At the B3LYP-D4/C-PCM level, the GeH(SiH$_3$)$_2$-OH cluster model of SiGe at the second transition state of Ge–O cleavage by F⁻(aq) (3 further explicit waters, etchant at 1 mol/L, associative path; at this point: Ge-O breaks and 2 H transfers) shows a Ge–O distance to the leaving group of 2.547 angstrom and an imaginary frequency (absolute value) of 724 cm^-1.
At the DD-r²SCAN + one-dimensional multiphonon theory with HSE06 coupling level, Ti at the Zr position ($\mathrm{Ti_{Zr}}$) in monoclinic zirconium oxide in P2$_1$/c, monoclinic (spin magnetic moments of 0 and 1 μB in charge states 0 and -1, respectively) (remark: depends on where the coupling is taken; such values missed their lab check badly, and real capture can be far faster) shows an electron trapping cross-section at room temperature, direct multiphonon mechanism, trap charge 0 before capture of 1.2e-15 cm².
At the r²SCAN+rVV10//rev-vdW-DF2 level, ring opening of adsorbed cyclo[CCCH$_2$CHCCCHCH] to CCH$_2$CHCCCHCHC* on Ir(100) (remark: not checked against measurements) shows a reaction energy with each species adsorbed separately of -0.90 eV.
At the PBEsol ΔSCF on HSE06 geometries level, an Al atom (bonded to 4 O at 1.69 to 1.82 Å; 2.8 Å from the defect's centre; 4.0 Å into the amorphous Al2O3 from the interface) at an O vacancy with added N (charge +4; spin moment 1 μB; 1.5 Å into the amorphous Al2O3 from the interface) in a stack of amorphous Al2O3 on amorphous InGaZnO4 (remark: atoms' shifts narrowly missed their lab check; one small model of the interface; includes a wider rearrangement of the stack; an unsure alignment; atoms move off their sites; the frozen core made Al's shifts 12% off in test molecules) shows an Al 2p core-level shift in the initial-state approximation, with respect to the same atom in the absence of the defect of 0.99 eV and a final-state term of ΔE$_B$(Al 2p) relative to the same atom in the defect-free model of -0.03 eV.
According to LAK with a full core hole on r²SCAN geometries, an O atom (neighbours Ga at 1.87 Å (which has 4 O), Ga at 1.94 Å (4 O), Zn at 2.06 Å (3 O), Zn at 2.07 Å (5 O); 3.0 Å from the defect) at an O vacancy (charge 0; the missing O was bonded to 2 Ga and 1 Zn; nearest metals Zn at 1.3 Å, Ga at 1.6 Å, Ga at 2.8 Å, Ga at 3.2 Å and Ga at 3.5 Å) in amorphous Ga-Zn oxide (Ga:Zn = 2:1) (1 eV broadening, energy scale calibrated to ZnO's measured peak) (remark: such values missed their lab check; a learned potential made the glass; includes a lasting rearrangement of the glass) has an E$_{onset}$ (O K-edge, σ = 0.25 Mb) of 532.72 eV, an absorption-weighted mean photon energy ⟨E⟩ at the O K edge from 528 to 548 eV of 538.86 eV, a 1st peak energy in O K-XANES (of 2 peaks) of 535.3 eV and an O K-edge NEXAFS peak energy (2nd peak out of 2) of 541.2 eV.
According to DD-r²SCAN, interstitial Ni in monoclinic HfO2 in P21/c (net spin 0 μB at charge +2 and 1 μB at charge +1) (remark: a lower electronic state was found; the host also self-traps holes; such values missed their lab check) has an emission bandwidth at 0 K for hole capture by a center of charge +1 of 0.62 eV.
At the r²SCAN+rVV10 level, one HF molecule in ordinary-density a-SiO$_2$ constructed with a bond-switching algorithm (at one cell's bottleneck, in a ring of 7 Si and 7 O atoms, centred 2.45 Å from the nearest atom of the undisturbed glass, closest contact H to O 1.62 Å, at the transition state) (remark: the glass is a bond-switching model) shows a Bader charge q$_{mol}$ of the molecule of -0.05 e, a molecular bond length of 0.951 angstrom, a largest shift in position of a host atom of 0.22 angstrom and an E$_{strain}$ (glass) of 0.16 eV.
At the HSE06 on r²SCAN geometries level, an In atom (bonded to 4 O and 1 H; to 6 O without the defect; 2.22 Å from the defect) at an O vacancy holding two H (charge 0; as two H on metals; the missing O was bonded to 4 In; nearest metals In at 2.1 Å, In at 2.2 Å, In at 2.3 Å, In at 2.4 Å and Ga at 3.2 Å) in a-In–Ga–Zn–O with cation ratio In:Ga:Zn = 4:1:1 (remark: such values missed their lab check, which had only other elements; a learned potential made the glass) shows a ¹¹⁵In quadrupole coupling C_Q (eQV_zz/h) of -254 MHz.
According to PBE0-D3(BJ)/SMD//B3LYP-D4, hydrolysis of the Si–O bond in Si(OH)$_3$-OAl(OH)$_2$(H$_2$O) (aluminum silicate cluster model) by water in aqueous solution (associative reaction in pure water with 3 more waters included explicitly) (remark: this method missed its lab check; includes the metal's uptake of water; the metal may hold too few waters; forms with a further bridge, which can be much lower, were left out) has a relative free energy of the second transition structure (H transfer) at 25 °C, with the sum of the isolated reactants set to zero of 53.4 kJ/mol.
According to r²SCAN-D4/SMD//B3LYP-D4, the aqueous oxidation of the In-P bond of In(OH)2(H2O)-PH2 (a cluster model of InP) by H2O2 (4 further explicit waters, etchant at 1 mol/L, multistep oxidation) (remark: this method missed its lab check; the change with temperature is unreliable; B3LYP-D4 and ωB97M-V disagree, so the saddle may be misplaced; the metal has fewer neighbors than in many solids, so may react far more easily than its film; the metal may hold too few waters; ωB97M-V's barriers on metals are below measured ones) has a log10 of the pseudo-first-order Eyring rate constant per bond in s⁻¹ at 80 °C and 1 mol/L etchant of 3.0.
According to r²SCAN on r²SCAN+rVV10 geometries, a C atom (in C12H10Co2O6; bonded to H, C and 2 Co) of reacted dicobalt hexacarbonyl tert-butylacetylene (rearranged) on bare Al(111) (coverage 0.91 per nm²) (remark: other products may be lower) has a ground-state q$_{Bader}$(C) of -0.35 e.
According to G0W0@ωB97X-D3(BJ)//ωB97X-D3(BJ), gaseous GaMe(iPr) (name: isopropyl(methyl)gallium) (remark: not checked against measurements) has an ionization energy of occupied level 7, counted from the highest, degenerate levels grouped of 13.7 eV, an ionization energy of occupied level 8, counted from the highest, degenerate levels grouped of 14.0 eV, an ionization energy of occupied level 9, counted from the highest, degenerate levels grouped of 15.1 eV, an ionization energy of occupied level 10, counted from the highest, degenerate levels grouped of 15.5 eV, an ionization energy of occupied level 11, counted from the highest, degenerate levels grouped of 18.9 eV and an ionization energy of occupied level 12, counted from the highest, degenerate levels grouped of 21.7 eV.
According to rev-vdW-DF2, Cu on one N site 2.1 Å below the TiN(100) surface has a perpendicular height of copper measured from the outermost atoms of the clean surface of -1.95 angstrom, an off-centre displacement of the copper atom of 0.19 angstrom, a distance between Cu and the closest Ti atom of 2.25 angstrom, a q$_{Bader}$(Cu) of -1.03 e and a maximum host-atom displacement Δr$_{max}$ of 0.46 angstrom.
According to RPBE ΔSCF on r²SCAN+rVV10 geometries, a C atom (in C16H41HfN4, which has no bond to the surface; bonded to 2 H, N and C; C-N 1.46 Å, C-C 1.53 Å; one of 5 alike) of reacted Hf(NEt2)4 (turned into C16H41HfN4 (with H from the slab, with no bond to the surface)) on 1 ML H(fcc)/Ru(0001) (at a coverage of 0.63/nm²) (remark: not checked against measurements; other products may be lower; the hole is probably overscreened in this small cell; a charge-transfer final state, so the main line may lie higher) has a core-level C 1s binding-energy shift (relative to C bonded to 2 H, N and C in gaseous Hf(NEt2)4, a mean over 8 such atoms, after adding the adsorbate-free surface's work function) of 0.90 eV.
According to transition-state theory on PBEsol, a single Sb adatom at a close-packed step of Nb(110) (remark: the same calculation in r2SCAN+rVV10 missed its lab check on barriers) has a Γ$_{hop}$ per path for step descent at 25 °C of 6.4e-07 s⁻¹, a Γ$_{hop}$ per path for step descent at 100 °C of 0.0033 s⁻¹, a Γ$_{hop}$ per path for step descent at 250 °C of 57 s⁻¹ and a Γ$_{hop}$ per path for step descent at 400 °C of 13000 s⁻¹.
At the r²SCAN+rVV10 level, the removal of one surface atom as H2O(g) on initially bare MgO(100) surface at HCl coverage of 8.5 nm⁻² (1.41 nm² surface cell) (remark: not checked against measurements; a rebuilt layer, which a real surface needn't reach; an upper bound) shows a minimum removal energy over the sites sampled, any ligands coming from the surface of 2.85 eV.
According to r²SCAN on HSE06 geometries, F on O's site next to Sr on Hf's site in HfZrO4 in Pc (polar orthorhombic phase, Hf and Zr in alternate (001) planes, charge 0, spin 1/2, on the O site with 2 Hf and 1 Zr at a mean 2.11 Å, about C1 symmetry, nucleus: O with 2 Hf at 2.05 to 2.13 Å and 1 Zr at 2.17 Å, 2.71 Å from the atom with the most spin) (remark: this charge is never the stable one; the defect's images may have set the spin's place; in a test radical the isotropic part was over 25% off the all-electron value) has an isotropic ¹⁷O hyperfine constant A$_{iso}$ of -7.56 MHz and an A$_{dip}$(¹⁷O) (A∥ = A$_{iso}$ + 2A_dip) of -7.32 MHz.
According to binary-encounter-Bethe (BEB) theory on G0W0 levels//ωB97X-D3(BJ), gaseous SnH2(NCMe) (name: (acetonitrile)dihydridotin) (remark: not checked against measurements) has a total electron-impact ionization cross section at 50 eV of 12.3 Å², a total electron-impact ionization cross section at 70 eV of 12.4 Å², a total electron-impact ionization cross section at 100 eV of 11.5 Å², a total electron-impact ionization cross section at 200 eV of 8.68 Å², a total electron-impact ionization cross section at 500 eV of 4.91 Å² and a total electron-impact ionization cross section at 1000 eV of 2.93 Å².
At the HISS level, O vacancy near the amorphous HfO$_2$/amorphous SiO$_2$ interface (z = 5.5 Å into amorphous HfO$_2$, with z = 0 at interface 1) (remark: one site in one model; the same calculation in HSE06 missed its lab check) shows an ε(+1/0) − E$_{VBM}$, a-HfO$_2$ of 4.97 eV.
At the binary-encounter-Bethe (BEB) theory on Hartree-Fock orbitals with an ωB97M-V threshold level, gaseous AlMe2(vinyl) (name: dimethyl(vinyl)aluminium) (remark: this method missed its lab check) shows a maximum total electron-impact ionization cross section of 14.2 Å².
At the rev-vdW-DF2 level, the elementary step *SiH$_2$I → *SiH$_2$ + *I over Sc/Si-terminated ScSi(010) (lattice parameters ordered c < a < b) (remark: this method missed its lab check; a bond is so stretched that an adsorbate may be little more than its pieces) shows an activation energy from the adsorbed reactant of 0.14 eV.
According to r²SCAN+rVV10, the band of the bend of SiH bonded to three Si (2 modes per cell) at the reacting site after the step SiH2Cl2(g) → SiH2Cl* + Cl* (at two neighbouring top atoms (bare Si and bare Si)) on otherwise H-passivated (111) surface of Si (cell area 1.2 nm²) (remark: the product may have lower forms) has a mean harmonic wavenumber weighted by IR intensity of 626 cm^-1 and a harmonic band position after H → D exchange of 466 cm^-1.
At the optB86b-vdW on r²SCAN geometries level, Fe migration by the vacancy mechanism in V2N in P-31m (on V's site, paired with a vacancy of V) (remark: not checked against measurements) shows a vacancy–solute binding energy, positive for attraction of 0.38 eV.
At the RPBE ΔSCF on r²SCAN+rVV10 geometries level, an O atom (bonded to H and C; donating an H bond to O) of intact adsorbed hexafluoroacetylacetone (enol) on adsorbate-free Pd (111) facet (at a coverage of 0.95/nm²) (remark: not checked against measurements) shows a core-level O 1s binding-energy shift (relative to O bonded to H and C in gaseous Hhfac, after adding the adsorbate-free surface's work function) of -3.00 eV.